First-principles data

- PaHTeI in R3m, rhombohedral: r2SCAN+rVV10 Pa local moment 0.78 Bohr magnetons, Te local moment -0.05 Bohr magnetons